| crystal | space group | observed | method | remark | bulk modulus [GPa] |
|---|---|---|---|---|---|
| Sr2Ni2SiGe5 | Amm2 | - | MACE-MPA-0 (machine-learned potential) | - | 75 |
| Sr2In2Al2Te5Se3 | P1 | - | GGA-PBEsol | - | 27 |
| Ag5Li | Pmmm | - | MACE-MPA-0 (machine-learned potential) | - | 68 |
| HfNb<sub>3</sub>CN<sub>3</sub> | #38 | - | SevenNet-l3i5 (machine-learned potential) | - | 282 |
| Fe<sub>2</sub>Zn<sub>2</sub>OSe<sub>3</sub> | #21 | - | GGA-PBEsol | - | 72 |
| InGa<sub>4</sub>Sb<sub>3</sub>Te<sub>3</sub> | #25 | - | GGA-PBEsol | - | 32 |
| Ca<sub>2</sub>PI | #160 | - | PET-OMAD-S (machine-learned potential) | - | 33 |
| BaSrTiS<sub>4</sub> | #11 | - | GGA-PBEsol | - | 35 |
| hcp copper | - | Cu (Fm-3m): bulk modulus 140 GPa (cold-drawn) | PET-OMAD-S (machine-learned potential) | - | 151 |
| Sc6B2InSn | Fm-3m | - | GGA-PBEsol | - | 86 |
| Fe<sub>2</sub>CoSn | #216 | - | GGA-PBEsol | - | 186 |
| V<sub>6</sub>WSn | #200 | - | PET-OMat-S (machine-learned potential) | - | 179 |
| SnHfO3 | Pm-3m | - | GGA-PBEsol | - | 177 |
| Mn2CuGe | P4/mmm | - | HSE | doubtful: it relaxed to a cell whose proportions differ from the given one's by over 8% | 80 |
| Pt<sub>2</sub>Cl<sub>5</sub>F<sub>3</sub> | #8 | - | r²SCAN | - | 37 |
| ordered CdCl<sub>1.5</sub>Br<sub>0.5</sub> | #25 | - | HSE06+D3(BJ) | - | 24 |